Calculated properties

a collision-limit estimate on r2SCAN-D4//PBE0-D3(BJ) gives the gas-phase reaction B(SiMe3)3 → B(SiMe3)2 + SiMe3 (remark: not checked against measurements) a log10 of an upper bound on the high-pressure rate constant in s⁻¹ (200 °C) of -14.4, a log10 of an upper bound on the high-pressure rate constant in s⁻¹ (300 °C) of -8.3 and a log10 of an upper bound on the high-pressure rate constant in s⁻¹ (400 °C) of -3.9.
a collision-limit estimate on ωB97M-V//PBE0-D3(BJ) predicts that the gas-phase reaction Zn(NMe2)(OiPr) → Zn(NMe2) + OiPr (remark: not checked against measurements) has a log10 of an upper bound on the high-pressure rate constant in s⁻¹ (200 °C) of -21.0, a log10 of an upper bound on the high-pressure rate constant in s⁻¹ (300 °C) of -13.9 and a log10 of an upper bound on the high-pressure rate constant in s⁻¹ (400 °C) of -8.9.
a collision-limit estimate on r2SCAN-D4//PBE0-D3(BJ) predicts that the gas-phase reaction Cu(C5Me5)2 → Cu(C5Me5) + C5Me5 (remark: not checked against measurements; the functionals disagree widely) has a log10 of an upper bound on the high-pressure rate constant in s⁻¹ (200 °C) of -8.8, a log10 of an upper bound on the high-pressure rate constant in s⁻¹ (300 °C) of -3.8 and a log10 of an upper bound on the high-pressure rate constant in s⁻¹ (400 °C) of -0.3.
a collision-limit estimate on ωB97M-V//PBE0-D3(BJ) gives the gas-phase reaction SnMe3(vinyl) → SnMe3 + vinyl (remark: not checked against measurements) a log10 of an upper bound on the high-pressure rate constant in s⁻¹ (200 °C) of -16.9, a log10 of an upper bound on the high-pressure rate constant in s⁻¹ (300 °C) of -10.6 and a log10 of an upper bound on the high-pressure rate constant in s⁻¹ (400 °C) of -6.3.
a collision-limit estimate on PBE0-D3(BJ) gives the gas-phase reaction SbH2(SH) → SbH2 + SH (remark: not checked against measurements) a log10 of an upper bound on the high-pressure rate constant in s⁻¹ (200 °C) of -10.6, a log10 of an upper bound on the high-pressure rate constant in s⁻¹ (300 °C) of -5.8 and a log10 of an upper bound on the high-pressure rate constant in s⁻¹ (400 °C) of -2.5.
a collision-limit estimate on ωB97M(2)//PBE0-D3(BJ) predicts that the gas-phase reaction YCp3 → YCp2 + Cp (remark: not checked against measurements) has a log10 of an upper bound on the high-pressure rate constant in s⁻¹ (200 °C) of -23.2, a log10 of an upper bound on the high-pressure rate constant in s⁻¹ (300 °C) of -15.4 and a log10 of an upper bound on the high-pressure rate constant in s⁻¹ (400 °C) of -10.0.
a collision-limit estimate on ωB97M-V//PBE0-D3(BJ) predicts that the gas-phase reaction GeCl(OiPr)3 → Ge(OiPr)3 + Cl (remark: not checked against measurements) has a log10 of an upper bound on the high-pressure rate constant in s⁻¹ (200 °C) of -27.6, a log10 of an upper bound on the high-pressure rate constant in s⁻¹ (300 °C) of -19.7 and a log10 of an upper bound on the high-pressure rate constant in s⁻¹ (400 °C) of -14.1.
a collision-limit estimate on PBE0-D3(BJ) predicts that the gas-phase reaction Ti(NiPr2)4 → Ti(NiPr2)3 + NiPr2 (remark: not checked against measurements) has a log10 of an upper bound on the high-pressure rate constant in s⁻¹ (200 °C) of -1.2, a log10 of an upper bound on the high-pressure rate constant in s⁻¹ (300 °C) of 3.0 and a log10 of an upper bound on the high-pressure rate constant in s⁻¹ (400 °C) of 5.9.
a collision-limit estimate on PBE0-D3(BJ) predicts that the gas-phase reaction GaMe2(Me-amd) → GaMe2 + Me-amd (Me-amd: N,N'-dimethylacetamidinato) (remark: not checked against measurements) has a log10 of an upper bound on the high-pressure rate constant in s⁻¹ (200 °C) of -23.5, a log10 of an upper bound on the high-pressure rate constant in s⁻¹ (300 °C) of -16.0 and a log10 of an upper bound on the high-pressure rate constant in s⁻¹ (400 °C) of -10.7.
a collision-limit estimate on CCSD(T)//PBE0-D3(BJ) predicts that the gas-phase reaction TiCl(NMe2)3 → Ti(NMe2)3 + Cl (remark: not checked against measurements) has a log10 of an upper bound on the high-pressure rate constant in s⁻¹ (200 °C) of -36.7, a log10 of an upper bound on the high-pressure rate constant in s⁻¹ (300 °C) of -27.3 and a log10 of an upper bound on the high-pressure rate constant in s⁻¹ (400 °C) of -20.7.
a collision-limit estimate on ωB97M-V//PBE0-D3(BJ) gives the gas-phase reaction ZnCl2(OMe2) → ZnCl2 + Me2O (remark: not checked against measurements) a log10 of an upper bound on the high-pressure rate constant in s⁻¹ (200 °C) of 9.3, a log10 of an upper bound on the high-pressure rate constant in s⁻¹ (300 °C) of 10.6 and a log10 of an upper bound on the high-pressure rate constant in s⁻¹ (400 °C) of 11.5.
a collision-limit estimate on PBE0-D3(BJ) predicts that the gas-phase reaction [ZnH(NH2)]2 → 2 ZnH(NH2) (remark: not checked against measurements) has a log10 of an upper bound on the high-pressure rate constant in s⁻¹ (200 °C) of 3.7, a log10 of an upper bound on the high-pressure rate constant in s⁻¹ (300 °C) of 6.2 and a log10 of an upper bound on the high-pressure rate constant in s⁻¹ (400 °C) of 8.0.
a collision-limit estimate on CCSD(T)//PBE0-D3(BJ) gives the gas-phase reaction Sn(CF3)4 → Sn(CF3)3 + CF3 (remark: not checked against measurements) a log10 of an upper bound on the high-pressure rate constant in s⁻¹ (200 °C) of -8.4, a log10 of an upper bound on the high-pressure rate constant in s⁻¹ (300 °C) of -3.4 and a log10 of an upper bound on the high-pressure rate constant in s⁻¹ (400 °C) of 0.1.
a collision-limit estimate on r2SCAN-D4//PBE0-D3(BJ) predicts that the gas-phase reaction AlCl2(dmp) → AlCl2 + dmp (dmp: 3-dimethylaminopropyl) (remark: not checked against measurements) has a log10 of an upper bound on the high-pressure rate constant in s⁻¹ (200 °C) of -26.7, a log10 of an upper bound on the high-pressure rate constant in s⁻¹ (300 °C) of -18.4 and a log10 of an upper bound on the high-pressure rate constant in s⁻¹ (400 °C) of -12.5.
a collision-limit estimate on ωB97M(2)//PBE0-D3(BJ) predicts that the gas-phase reaction TaBr → Ta + Br (remark: not checked against measurements; spin-orbit coupling is treated only roughly; a ground state's spin is unsure) has a log10 of an upper bound on the high-pressure rate constant in s⁻¹ (200 °C) of -22.7, a log10 of an upper bound on the high-pressure rate constant in s⁻¹ (300 °C) of -16.3 and a log10 of an upper bound on the high-pressure rate constant in s⁻¹ (400 °C) of -11.7.
a collision-limit estimate on ωB97M-V//PBE0-D3(BJ) predicts that the gas-phase reaction WF6(PMe3) → WF6 + PMe3 (remark: not checked against measurements) has a log10 of an upper bound on the high-pressure rate constant in s⁻¹ (200 °C) of 11.0, a log10 of an upper bound on the high-pressure rate constant in s⁻¹ (300 °C) of 12.1 and a log10 of an upper bound on the high-pressure rate constant in s⁻¹ (400 °C) of 12.9.